DFT results

Q: What does r2SCAN give for Be2Ge2As3P [C2]?
A: The electronic dielectric permittivity εel (r2SCAN meta-GGA) is 10.72.

Q: What does r2SCAN give for monoclinic Mg3SeS2 [Cc, no. 9]?
A: The electronic dielectric permittivity εel (r2SCAN meta-GGA) is 3.93.

When Bi2Se3 (R-3m) is measured, the electronic permittivity is 29 (in the basal plane, 298 K, from oscillator fit, free-carrier term separated, infrared reflectance).
Q: What does r2SCAN give for alpha-Bi2Se3?
A: The electronic dielectric permittivity εel (r2SCAN meta-GGA) is 15.17.

Q: What does r2SCAN give for monoclinic Be2Ge2AsP3 [C2, no. 5]?
A: The electronic dielectric permittivity εel (r2SCAN meta-GGA) is 9.96.

Task: estimate the r2SCAN result for MgZn2S3 [Cc].
Answer: electronic dielectric permittivity εel (r2SCAN meta-GGA) 4.80

Task: estimate the r2SCAN result for tetragonal Mg4CdTe5 [I-4, no. 82].
Answer: electronic dielectric permittivity εel (r2SCAN meta-GGA) 5.35

Task: estimate the r2SCAN result for Sb2AsS2 [C2/m].
Answer: electronic dielectric permittivity εel (r2SCAN meta-GGA) 14.57

Q: What does r2SCAN give for monoclinic CuMgGaTe3 [Cm, no. 8]?
A: The electronic dielectric permittivity εel (r2SCAN meta-GGA) is 8.78.

Q: What does r2SCAN give for rhombohedral Ge4Te3Se [R3m, no. 160]?
A: The electronic dielectric permittivity εel (r2SCAN meta-GGA) is 36.11.

Q: What does r2SCAN give for ScGaN2 [Pna21]?
A: The electronic dielectric permittivity εel (r2SCAN meta-GGA) is 5.87.

Q: What does r2SCAN give for tetragonal MgHg4Te5 [I-4, no. 82]?
A: The electronic dielectric permittivity εel (r2SCAN meta-GGA) is 11.60.

Q: What does r2SCAN give for LSO (Lu2SiO5)?
A: The electronic dielectric permittivity εel (r2SCAN meta-GGA) is 3.36.

Task: estimate the r2SCAN result for SrTa2O6 [Pnma].
Answer: electronic dielectric permittivity εel (r2SCAN meta-GGA) 4.47

Q: What does r2SCAN give for triclinic In3AsSe6 [P-1, no. 2]?
A: The electronic dielectric permittivity εel (r2SCAN meta-GGA) is 8.64.

Q: What does r2SCAN give for tetragonal Ba4In2Te2Se5 [P4/mbm, no. 127]?
A: The electronic dielectric permittivity εel (r2SCAN meta-GGA) is 6.29.

Q: What does r2SCAN give for tetragonal Cs4SCl2 [I41/amd, no. 141]?
A: The electronic dielectric permittivity εel (r2SCAN meta-GGA) is 2.77.

Task: estimate the r2SCAN result for tetragonal Pb4Zr3TiO12 [I4mm, no. 107].
Answer: electronic dielectric permittivity εel (r2SCAN meta-GGA) 5.62

Task: estimate the r2SCAN result for monoclinic Tl2Cu2Hf3Se8 [C2/m, no. 12].
Answer: electronic dielectric permittivity εel (r2SCAN meta-GGA) 9.91

Task: estimate the r2SCAN result for chalcopyrite AgInS2 [I-42d, no. 122].
Answer: electronic dielectric permittivity εel (r2SCAN meta-GGA) 6.61

Q: What does r2SCAN give for Mo2Te3Se [P3m1]?
A: The electronic dielectric permittivity εel (r2SCAN meta-GGA) is 15.11.

Q: What does r2SCAN give for Cd2AuAlS4 [I-42m]?
A: The electronic dielectric permittivity εel (r2SCAN meta-GGA) is 6.12.

Task: estimate the r2SCAN result for wurtz-stannite Li2CdGeO4.
Answer: electronic dielectric permittivity εel (r2SCAN meta-GGA) 3.30

Q: What does r2SCAN give for hexagonal LuGaO3 [P63cm, no. 185]?
A: The electronic dielectric permittivity εel (r2SCAN meta-GGA) is 3.96.

Q: What does r2SCAN give for trigonal InGa5N6 [P3m1, no. 156]?
A: The electronic dielectric permittivity εel (r2SCAN meta-GGA) is 5.79.

Q: What does r2SCAN give for rhombohedral PN5S3F2 [R3m, no. 160]?
A: The electronic dielectric permittivity εel (r2SCAN meta-GGA) is 3.06.

Task: estimate the r2SCAN result for orthorhombic MgSn2O5 [Cmcm, no. 63].
Answer: electronic dielectric permittivity εel (r2SCAN meta-GGA) 3.52

Task: estimate the r2SCAN result for rhombohedral ZnAlAsSe [R3m, no. 160].
Answer: electronic dielectric permittivity εel (r2SCAN meta-GGA) 7.30

Q: What does r2SCAN give for β-InGaO3?
A: The electronic dielectric permittivity εel (r2SCAN meta-GGA) is 3.87.

Q: What does r2SCAN give for tetragonal Hf3GeO8 [I-42m, no. 121]?
A: The electronic dielectric permittivity εel (r2SCAN meta-GGA) is 4.52.

Q: What does r2SCAN give for MgZrO3 [R-3]?
A: The electronic dielectric permittivity εel (r2SCAN meta-GGA) is 3.87.

Q: What does r2SCAN give for monoclinic Zn2Sn2Sb3As [C2, no. 5]?
A: The electronic dielectric permittivity εel (r2SCAN meta-GGA) is 17.46.

Task: estimate the r2SCAN result for orthorhombic LaGaOS2 [Pbcm, no. 57].
Answer: electronic dielectric permittivity εel (r2SCAN meta-GGA) 6.25